DFT results

the reaction NiCp(NO)(g) + 22/5 O2(g) → Ni(s) + 4 CO2(g) + CO(g) + 17/10 H2(g) + 1/2 N2(g) + 4/5 H2O(g) / RPBE//rev-vdW-DF2 (remark: this method missed its lab check, putting depositions too far uphill) / reaction energy from total electronic energies: -18.77 eV / Gibbs free energy of reaction at 200 °C and 1 bar partial pressure of each gas: -20.57 eV / Gibbs free energy of reaction at 300 °C and 1 bar partial pressure of each gas: -20.89 eV / Gibbs free energy of reaction at 400 °C and 1 bar partial pressure of each gas: -21.22 eV